Computed values

- ordered Hf₀.₂₅Zr₀.₇₅S₂ in Pm, No. 6: PET-MAD-S 1.6+D3(BJ) (machine-learned potential) Hill shear modulus 21.28 GPa, E_Hill 53.72 GPa, max. Γ phonon freq. (computed cell) 350.9 cm⁻¹, energy of mixing ΔE_mix (reference states: HfS₂ and ZrS₂, both in space group R-3m) -0.304 meV per atom, Poisson's ratio (Hill) 0.263
- Lu2TeS in R-3m: SevenNet-l3i5 (machine-learned potential) Hill shear modulus 34.57 GPa, E_Hill 90.20 GPa, single-crystal elastic constant C11 120.5 GPa, single-crystal elastic constant C12 46.87 GPa, single-crystal elastic constant C13 59.14 GPa, single-crystal elastic constant C33 122.2 GPa
- TaSi₃CGe₃ in R3m, No. 160: MACE-MPA-0 (machine-learned potential) Hill shear modulus 26.90 GPa, E_Hill 74.23 GPa, single-crystal elastic constant C11 148.5 GPa, single-crystal elastic constant C12 87.54 GPa, single-crystal elastic constant C13 74.12 GPa, single-crystal elastic constant C33 157.9 GPa
- Li2Ga2S3Se in C2: SevenNet-0 (machine-learned potential) Hill shear modulus 18.02 GPa, E_Hill 46.38 GPa, Poisson's ratio (Hill) 0.287, longitudinal sound velocity vl (polycrystalline) 4.346 km s⁻¹, transverse wave speed cT in a polycrystalline solid 2.377 km s⁻¹, Debye temperature from elastic constants 284.4 K
- Cd₂Hg₂SSe₂Te in C2, No. 5: PET-OMat-S (machine-learned potential) Hill shear modulus 13.87 GPa, E_Hill 37.43 GPa, max. Γ phonon freq. (computed cell) 242.4 cm⁻¹, energy of mixing ΔE_mix (reference states: Cd₄SSe₂Te and Hg₄SSe₂Te, both in space group I-42m) 4.511 meV per atom, Poisson's ratio (Hill) 0.350, longitudinal sound velocity vl (polycrystalline) 3.074 km s⁻¹
- ScCu₂GaO₄ (scandium copper gallium oxide) in P-3m1, No. 164: PET-OMat-S+D3(BJ) (machine-learned potential) Hill shear modulus 43.64 GPa, E_Hill 119.1 GPa, single-crystal elastic constant C11 207.1 GPa, single-crystal elastic constant C12 77.06 GPa, single-crystal elastic constant C13 103.2 GPa, single-crystal elastic constant C33 415.1 GPa
- W₄CuAl₃ intermetallic in P3m1, No. 156: EAM (force field) Hill shear modulus 32.47 GPa, E_Hill 88.15 GPa, single-crystal elastic constant C11 180.0 GPa, single-crystal elastic constant C12 106.0 GPa, single-crystal elastic constant C13 55.43 GPa, single-crystal elastic constant C33 151.7 GPa
- Ca₆Cu₂AuBi₃ intermetallic in Immm, No. 71: GGA-PBEsol Hill shear modulus 25.96 GPa, E_Hill 65.09 GPa, max. Γ phonon freq. (computed cell) 194.7 cm⁻¹, energy of mixing ΔE_mix (reference states: Ca₂AuBi and Ca₂CuBi, both in space group Fm-3m) -0.158 meV per atom, Poisson's ratio (Hill) 0.254, longitudinal sound velocity vl (polycrystalline) 3.510 km s⁻¹
- RbBiSTe in R3m, No. 160: PET-OMAD-S (machine-learned potential) Hill shear modulus 17.65 GPa, E_Hill 44.49 GPa, single-crystal elastic constant C11 56.08 GPa, single-crystal elastic constant C12 15.62 GPa, single-crystal elastic constant C13 20.61 GPa, single-crystal elastic constant C33 52.49 GPa
- CaAu4Sb in F-43m: PET-OMat-S (machine-learned potential) Hill shear modulus 21.61 GPa, E_Hill 60.08 GPa, single-crystal elastic constant C11 110.8 GPa, single-crystal elastic constant C12 80.88 GPa, single-crystal elastic constant C44 27.63 GPa, Poisson's ratio (Hill) 0.390
- FeCo2Mg4 in I4/mmm: MACE-MPA-0 (machine-learned potential) Hill shear modulus 30.07 GPa, E_Hill 78.37 GPa, single-crystal elastic constant C11 81.77 GPa, single-crystal elastic constant C12 55.37 GPa, single-crystal elastic constant C13 58.35 GPa, single-crystal elastic constant C33 92.30 GPa
- CdPbSnS₃ (cadmium lead tin sulfide) in Pmn2₁, No. 31: PET-MAD-S 1.6 (machine-learned potential) Hill shear modulus 22.27 GPa, E_Hill 56.60 GPa, max. Γ phonon freq. (computed cell) 257.5 cm⁻¹, energy of mixing ΔE_mix (reference states: Pb₂SnS₃ and Cd₂SnS₃, both in space group Pmmn) -4.482 meV per atom, Poisson's ratio (Hill) 0.271, longitudinal sound velocity vl (polycrystalline) 3.408 km s⁻¹